Calculated properties

Task: estimate the PET-MAD-S 1.6 (machine-learned potential) result for Ti2Si3C5 (P3m1).
Answer: elastic constant C44 81.59 GPa, Poisson's ratio (Hill average) 0.248, longitudinal speed of sound in a polycrystal 9.826 km/s, transverse speed of sound in a polycrystal 5.691 km/s and elastic Debye temperature 835.9 K

Task: estimate the DFT-HSE06 result for SnGaAg (No. 69) (in the CuGaSn lattice).
Answer: computed band gap 0.00 eV

Q: What does PET-OMAD-S (machine-learned potential) give for ordered SbP₀.₅As₁.₅Ga (No. 25) (remark: without LO-TO splitting)?
A: The top optical phonon is 308 cm⁻¹.

Task: estimate the GFN1-xTB (tight binding) result for TiSi3C4 (Amm2).
Answer: mean electron mass 2.41 electron masses

Task: estimate the DFT-HSE06 result for SnFeSi (No. 139) (remark: doubtful).
Answer: transverse speed of sound in a polycrystal 2.611 km/s and elastic Debye temperature 337.1 K

Q: What does DFT-PBEsol give for Pt₂HfSi₂ (No. 139)?
A: The volume is 15.7 Å³ per atom.

Q: What does DFT-PBEsol give for In₃Ba₃Ge₂SbO₁₄ (No. 150)?
A: The shear modulus (Hill average) is 19.96 GPa, the Young's modulus (Hill average) is 55.61 GPa, the elastic constant C11 is 110.2 GPa, the elastic constant C12 is 75.92 GPa and the elastic constant C13 is 63.21 GPa.

Q: What does PET-MAD-S 1.6 (machine-learned potential) give for ZrHfCN (No. 51)?
A: The shear modulus (Hill average) is 148.1 GPa, the Young's modulus (Hill average) is 365.0 GPa, the Poisson's ratio (Hill average) is 0.233, the longitudinal speed of sound in a polycrystal is 6.508 km/s, the transverse speed of sound in a polycrystal is 3.842 km/s and the elastic Debye temperature is 549.9 K.

Q: What does optB86b-vdW give for BiGaTeSe (No. 8) (remark: doubtful: the gap is so narrow that the bands may be inverted)?
A: The hole mass (harmonic mean over directions) is 0.131 m_e.

Q: What does DFT-PBEsol give for Zr8In (I4/mmm)?
A: The density of states within about 0.2 eV of the Fermi level is 1.097 states/eV per atom, the shear modulus (Hill average) is 36.54 GPa, the Young's modulus (Hill average) is 97.65 GPa, the elastic constant C11 is 146.6 GPa, the elastic constant C12 is 75.02 GPa and the elastic constant C13 is 84.49 GPa.

Q: What does TASK give for ordered Sn₀.₅Ge₀.₅S₀.₅Te₀.₅ (No. 8)?
A: The hole mass (harmonic mean over directions) is 0.058 m_e.

Q: What does DFT-r2SCAN give for GaCu₃ (No. 221)?
A: The density is 8.899 g/cm³, the mean distance to the nearest neighbour is 2.580 Å, the lattice constant a is 3.649 Å and the mean distance from the Ga site to its 12 nearest neighbours is 2.580 Å.

Task: estimate the DFT-r2SCAN result for MgZn3Se3Te (Amm2).
Answer: lattice constant a 4.137 Å, lattice constant b 8.283 Å, lattice constant c 11.71 Å, density 4.843 g/cm³, mean distance to the nearest neighbour 2.487 Å and mean distance from Se to its 4 nearest neighbours 2.507 Å

Task: estimate the DFT-HSE06 result for silver aluminum disulfide (No. 156).
Answer: computed band gap 2.85 eV
As measured, AgAlS2 (chalcopyrite, I-42d) has a band gap of 3.13 eV.

Q: What does DFT-HSE06 give for LaPdAuZn (R3m)?
A: The density of states within about 0.2 eV of the Fermi level is 0.417 states/eV per atom, the mean Fermi velocity is 6.775 10⁵ m/s, the shear modulus (Hill average) is 29.97 GPa, the Young's modulus (Hill average) is 80.13 GPa, the elastic constant C11 is 133.4 GPa and the elastic constant C12 is 67.17 GPa.

Q: What does r2SCAN+D3(BJ) give for ordered Bi₂Te₂.₂₅S₀.₇₅ (No. 6)?
A: The energy of formation is -0.27 eV per atom.